First-principles data

[PBEsol] β-Si3N4(10-10) surface terminated with 4.5 NH2 and 4.5 NH per nm², band of the antisymmetric N-H stretch of hydrogen-bonded NH2 bonded to Si (4 modes per cell) at the reacting site before the step N-H* + Hf(NMe2)4 → N-Hf(NMe2)3* + HNMe2, 1.3 nm² cell (remark: not checked against measurements): infrared intensity I_⊥ (per cell, field perpendicular to the surface plane) = 2.1 km/mol
[r²SCAN+rVV10] 2H-MoTe2 (P6_3/mmc), Au at the Mo position (remark: this charge state isn't settled): minimum Au–Te interatomic distance in charge state +2 = 2.75 Å, off-center displacement of Au (charge state +2) = 0.03 Å, minimum Au–Te interatomic distance in charge state -2 = 2.63 Å, off-center displacement of Au (charge state -2) = 0.82 Å
[r²SCAN+rVV10 on rescaled rev-vdW-DF2 geometries] F-doped Ru(10-11) (one substitutional dopant, site 4.4 Å below the surface) (remark: the same calculation in rev-vdW-DF2 missed its lab check on pure metals): F-for-Ru substitutional energy with μ(F) = E(HF, gas) − ½E(H2, gas) and μ(Ru) = E(solid Ru) per atom = 4.41 eV
[TASK] interstitial hydrogen close to the interface of o-HfO2(100) with amorphous Al2O3, 1.5 Å into the orthorhombic HfO2 from interface 1, bonded to 1 Hf + 1 O at charge +1, bonded to 2 Hf at charge -1 (remark: one site in one model; the same calculation in HSE06 missed its lab check): ε(+1/-1) − E_VBM (orthorhombic HfO2) = 3.42 eV
[rev-vdW-DF2 with HSE06 band edges] rhombohedral LaAlO3 (R-3c), Ru interstitial, with the pure elements as reservoirs (remark: a lower state may be missing; not checked against measurements): defect formation energy at mid-gap = 7.31 eV, favored charge state for the Fermi level at the gap center = 0.00 e
[rev-vdW-DF2//r²SCAN+rVV10] otherwise clean Si(001)-2×1, with one C atom in the nearest like top site that isn't bonded to the site, reaction SiH2Cl* → SiH2* + Cl* (decomposition of an adsorbed fragment; the group's Cl moves to a surface Si atom that is three or more bonds from its site, and its Si atom bonds to a surface Si atom that is two bonds from its site) at the two atoms of one dimer (Si-SiH2Cl and Si-Cl), 2.36 nm² cell (remark: r2SCAN+rVV10 missed its lab check on barriers; a state with two lone dangling bonds may have a lower, spin-polarized form; the reference surface relaxed to a lower form): reverse barrier = 0.78 eV
[DD-PBE0 on HSE06 geometries] α-quartz SiO2 (P3_221), Ge at the Si position next to Sn at the Si position, charge -1, spin 1/2, about C1 symmetry, nucleus: O with 1 Si at 1.59 Å and 1 Sn at 2.02 Å, 2.02 Å from the atom with the most spin (remark: a lower, rearranged state exists): ¹⁷O A_iso = -124 MHz, ¹⁷O anisotropic hfi parameter (A∥ − a)/2 = -25.0 MHz, spin density integrated over the atom's Voronoi cell = 0.155 electrons
[HISS] Ga DB backed by three N atoms near the interface of SiO2 with the polar faces of Al0.25Ga0.75N, 0.6 Å into the Al0.25Ga0.75N from interface 1, the metal face, (0001), of Al0.25Ga0.75N against SiO2, total charge 0, reaction: among the atoms of Ga-H + HF, a step that breaks Ga-H and F-H and forms Al-F and H-H (remark: one path at one site in one model; an end point may not be fully relaxed; the path dips below its start; not checked against measurements): energy of reaction (final minus initial state) = -0.51 eV
[transition-state theory on RPBE with PBEsol's prefactor] single Ag atom adsorbed on Ir(110) (remark: the same calculation in r2SCAN+rVV10 missed its lab check on barriers): Γ_hop per path in the easiest direction at 25 °C = 2e+06 s⁻¹, Γ_hop per path in the easiest direction at 100 °C = 3.2e+07 s⁻¹, Γ_hop per path in the easiest direction at 250 °C = 7.7e+08 s⁻¹, Γ_hop per path in the easiest direction at 400 °C = 4.5e+09 s⁻¹
[r²SCAN+rVV10//rev-vdW-DF2] atomic iodine on the Ni-terminated (100) surface of δ-Ni2Si (lattice axes b < a < c), precovered with 2.9 PF3 per nm², 1.05 nm² cell (remark: the same calculation in rev-vdW-DF2 missed its lab check on clean surfaces): adsorption energy ΔE_ads (exothermic negative) = -3.01 eV, change in adsorbate binding energy from the clean surface (positive = weakened, negative = strengthened) = 0.22 eV
[r²SCAN+rVV10] rutile TiO2 with 1 Ti replaced by In and 1 interstitial hydrogen in a supercell of 16 formula units, lowest arrangement found, stress-free, space group P1, the ideal rutile cell's axes a ≤ b (remark: not checked against measurements; the rutile cell can't hold a distortion that may lower it): length of lattice vector a = 4.578 Å, cell length b = 4.653 Å, unit cell parameter c = 2.975 Å, V/Z = 31.68 Å^3, maximum angular distortion of the unit cell from 90° = 0.5 °
[ωB97M-V/SMD//B3LYP-D4] SiH(CH3)2-OSiH3 cluster (model of a silylated oxide or low-k film) undergoing Si-O bond scission by H3O⁺ acid hydrolysis in water, 3 further explicit waters, etchant at 1 mol/L, associative path (remark: this method missed its lab check; probably too high, as the hydronium must stay beside the bond): G_rel of the reactant complex (RC) at 25 °C, with the infinitely separated reactants set to zero = 42.5 kJ/mol, ΔG of the adduct intermediate with respect to the separate reactants at 25 °C = 84.1 kJ/mol, ΔG_PC relative to isolated reactants (T = 25 °C) = 52.5 kJ/mol
[r2SCAN] a-InZnO (In:Zn = 5:1), O atom (bonded to 3 In and 1 Zn; 2.25 Å from the defect) at interstitial H (charge -1; as H on metal; nearest metals In at 1.7 Å, In at 2.5 Å, In at 3.1 Å, In at 3.3 Å and In at 3.4 Å) (remark: not checked against measurements; a learned potential made the glass; usually not the lowest form at this charge; includes a lasting rearrangement of the glass; without the cell's charged background, about 0.2 eV higher per unit of positive charge; with the core hole its sign may differ): initial-state oxygen 1s core-electron binding energy minus its mean value in the film without defects = -0.26 eV, O 1s binding energy shift in the initial-state approximation, relative to the same atom without the defect = -0.10 eV
[rev-vdW-DF2] WF6 on F-capped TiN(111), one full F layer on the next layer's N sites, coverage 1.08 per nm², intact (remark: not checked against measurements; an idealized termination): adsorbate binding energy E_b (more negative = stronger binding) = -0.31 eV
[ωB97M-V/C-PCM//B3LYP-D4] the aqueous cleavage of the Si-N bond of Si(NH2)3-NH2 (a cluster model of silicon nitride) by acid hydrolysis with H3O⁺, 1 further explicit water, etchant at 1 mol/L, associative path (remark: this method missed its lab check; with so few waters the separated reactants lie too high, so the etchant seems too reactive): ΔG_PC relative to isolated reactants (T = 25 °C) = -174.9 kJ/mol
[HSE06-D3//r²SCAN+rVV10] SiMe3Cl adsorbed on GaN(10-10), with one F on each top Ga and one H on each top N, coverage 1.01 per nm², reacted: split into SiC3H9F (with F from the surface, unbound) and Cl (on Ga), 1 Si-Cl bond opened (remark: not checked against measurements; other products may be lower): reaction energy for chemisorption from the gas, with reaction at the surface (negative = exothermic) = -1.56 eV
[r²SCAN+rVV10] isolated V adatom on single-layer hexagonal BN (remark: this method missed its lab check on metal adatoms): E_b of the adatom relative to the free atom (negative = bound) = -0.665 eV
[r²SCAN+rVV10] t-phase Hf0.5Zr0.5O2 (P42/nmc) doped with 6.25% Al (cation-site basis) and 3.12% H (anion-site basis), stress-free, one quasi-random Hf15Zr15Al2O62H2 cell (remark: the tetragonal cell is distorted, and is tetragonal only on average): ECN of Al = 4.0, mean bond distance of Al to its bonded neighbours = 1.810 Å, ECN of Hf = 6.3, mean bond distance of Hf to its bonded neighbours = 2.113 Å, ECN of Zr = 6.7, mean bond distance of Zr to its bonded neighbours = 2.145 Å
[rev-vdW-DF2] the reaction MoCp2Cl2* → Mo(cyclo[CCHCHCHCH])CpCl2* + H* on Mo(110) precovered with 24.0 B per nm², 1.75 nm² cell (remark: the barrier may be too high, as the path starts above the reactants' lowest state; the search may have missed a lower arrangement of the layer; further bonds break past the saddle): carbon-hydrogen distance in the activated complex (bond being broken) = 1.38 Å, magnitude of the imaginary frequency at the transition state in the rigid-slab approximation = 140 cm-1, net charge on the adsorbate at the saddle point (Bader partitioning) = -0.48 e, ZPE difference between transition state and initial state = -0.16 eV
[ωB97M-V//ωB97X-D3(BJ)] gas-phase dissociative ionization e⁻ + Zr(NH2)(NMe2) → Zr(NH2) + NMe2⁺ (rearranged) + 2 e⁻ (remark: not checked against measurements; a ground state's spin is unsure; spin-contaminated): thermochemical threshold at 0 K = 9.47 eV
[HSE06] β-Ga2O3 (C2/m), Se at the O position, on the O site with 3 Ga neighbours at a mean 1.91 Å, net spin 0 μB at charge +2 and 1 μB at charge +1 (remark: a lower electronic state was found; one charge is never the lowest (negative U); one vibration describes it poorly; the host also self-traps holes; from an extrapolated curve; such barriers missed their lab check, and real ones can be far lower): Marcus barrier for valence-band hole capture by the +1 charge state = 0.01 eV
[HSE06 ΔSCF on r²SCAN geometries] monoclinic HfO2, Sc at the Hf position next to Ta at the Hf position, charge 0, atom: Sc with 7 O at 2.05 to 2.30 Å, part of the defect (remark: such values missed their lab check, which had only other elements): Sc 2p core-level shift with respect to Sc_Hf in the -1 charge state = 0.33 eV
[DD-RSH-CAM] zinc-blende CdTe, Ti interstitial (remark: a lower state may be missing; spin-orbit coupling matters here, and is left out; less sure for a partly filled d or f shell; this method missed its lab check): (2+/+) thermodynamic transition level above the valence band edge = 1.63 eV, (2+/+) thermodynamic transition level below the conduction band edge = 0.33 eV
[detailed balance with unit sticking on optB88-vdW//rev-vdW-DF2] Al(iPr-amd)I2 adsorbed on Al/Cu-terminated θ-CuAl2(101), iPr-amd: N,N'-diisopropylacetamidinate (remark: the same calculation in rev-vdW-DF2 missed its lab check on binding energies; some starts fell apart, so it may be short-lived): log10 of the desorption rate constant in s⁻¹ at 200 °C = 5.3, log10 of the desorption rate constant in s⁻¹ at 300 °C = 7.8, log10 of the desorption rate constant in s⁻¹ at 400 °C = 9.6